DFT results

Within SevenNet-l3i5 (machine-learned potential), Cs$_{2}$AgCuCl$_{6}$ (space group I4/mmm) is found to have an energy of formation of -1.16 eV per atom.
Within MS0, a neutral Ta antisite on the La site in LaTa$_{3}$O$_{9}$ (space group Pnma) (cell size N$_{atoms}$ = 52) (remark: doubtful: the moment doesn't fit the electron count, so bands are partly filled on this k-mesh) is found to have a net spin moment of the cell of 1.081 μB and a largest spin moment on one atom of 0.705 μB.
Within WC, SrRuFeGe2 (space group I-4m2) (remark: doubtful: it includes the strain energy of another functional's geometry) is found to have an energy of formation of -0.40 eV per atom.
Within r²SCAN, AlBiS$_{2}$ (space group P$\bar{1}$) is found to have a density of states within about 0.4 eV of the Fermi level of 0.108 states/eV per atom.
LaPd$_{2}$Ga (11$\bar{2}$0) (space group P6$_{3}$/mmc) (d$_{slab}$ = 11.0 Å) was studied in GGA-PBEsol, where its work function equals 3.61 eV.
Zr$_{2}$TiGa$_{2}$ (101) (space group P4/mbm) (d$_{slab}$ = 5.0 Å) was studied in GGA-PBEsol, where its mean distance to the nearest neighbour equals 2.682 Å, its distance between the film's outermost nuclei equals 3.915 Å and its shortest distance between two atoms equals 2.598 Å.
P substituting for S (site 3 of 4) in HfZr2TaS8 (space group C2/m) (1 in 16) was studied in SG4 (remark: doubtful: it includes the strain energy of another functional's geometry), where its substitution energy equals 2.31 eV.
Within r²SCAN, Cu$_{2}$HgGeSe$_{2}$Te$_{2}$ (110) (space group Fmm2) (d$_{slab}$ = 8.9 Å) is found to have a surface energy of 0.45 J/m².
S substituting for O (next to 2 Ge and 1 Hf) in HfSnGe2O8 (space group Cmmm) (1 in 32) was studied in HSE, where its lattice constant a equals 6.454 Å, its lattice constant b equals 6.721 Å, its lattice constant c equals 6.123 Å, its mean distance from the doped site to its 3 nearest neighbours equals 2.281 Å and its change in volume per atom equals 2.657 %.
C-site Cl in Ni$_{6}$In$_{2}$C (space group P4/mmm) (1/4 substitution) was studied in GGA-PBEsol, where its density of states within about 0.4 eV of the Fermi level equals 0.752 states/eV per atom.
Within LDA, Ta2InSe2S2 (space group Imm2) is found to have a density of states within about 0.2 eV of the Fermi level of 0.384 states/eV per atom.
A neutral Ti antisite on the Pd site in Ti$_{3}$CoPd$_{2}$ (space group P4/mmm) (24-atom simulation cell, with respect to the elemental phases) was studied in MACE-MPA-0 (machine-learned potential), where its defect formation energy equals 1.34 eV.
Within HSE, Ni-site Pt in a sheet of NiS$_{2}$ (1/8 substitution) (remark: doubtful: it includes the strain energy of another functional's geometry) is found to have a substitution energy of 0.03 eV.
Within WC, MgScGaSe4 (space group P222) (remark: doubtful: it includes the strain energy of another functional's geometry) is found to have an energy of mixing from MgSc2Se4 and MgGa2Se4 in the P-42m structure of 19.01 meV/atom.
Within r²SCAN, the (10-10) surface of AuNiBi2 (space group P-3m1) (11.3 Å film) is found to have a density of states within about 0.2 eV of the Fermi level of 0.475 states/eV per atom.
PdCuAsO (space group P4/nmm) was studied in GGA-PBEsol, where its density of states within about 0.2 eV of the Fermi level equals 0.521 states/eV per atom, its shear modulus (Hill average) equals 15.55 GPa, its Young's modulus (Hill average) equals 44.27 GPa, its elastic constant C11 equals 160.8 GPa, its elastic constant C12 equals 117.7 GPa and its elastic constant C13 equals 66.25 GPa.
TlCdSb (010) (space group Pnma) (d$_{slab}$ = 7.4 Å) was studied in vdW-DF-C09, where its electron affinity equals 3.93 eV.
Cu-site Sc (site 1 of 2) in Cu$_{3}$AsSe$_{4}$ (space group I$\bar{4}$2m) (1/12 substitution) was studied in HSE, where its density of states within about 0.4 eV of the Fermi level equals 0.196 states/eV per atom.
Within BLYP, Ga-site Cd in Mg$_{2}$PtGaO$_{6}$ (space group R3) (1/4 substitution) (remark: doubtful: it includes the strain energy of another functional's geometry) is found to have a substitution energy of 3.03 eV.
Within PBEsol+DMFT, Ti$_{6}$Al$_{3}$C$_{2}$N (space group P6$_{3}$22) is found to have a largest lasting moment of a d shell in the paramagnet of 0.057 μB, a largest instantaneous moment of a d shell of 1.556 μB and a mass enhancement of the quasiparticles of 1.141.
The (100) surface of Mg2HgZn2Te5 (space group Imm2) (6.7 Å film) was studied in HSE, where its surface energy equals 0.29 J/m².
Within LDA, a (110) film of Rb2MnCu2Te4 (about 8 Å thick (on the ordered crystal's own axes), with S for the outermost Te) is found to have a theoretical band gap of 0.00 eV.
La$_{3}$Pt$_{3}$Ni (100) (space group Imm2) (d$_{slab}$ = 10.1 Å) was studied in r²SCAN, where its density of states within about 0.2 eV of the Fermi level equals 0.625 states/eV per atom.
AlGaSiO5 (space group Cmc21) was studied in MACE-MPA-0 (machine-learned potential), where its volume equals 9.9 Å³ per atom.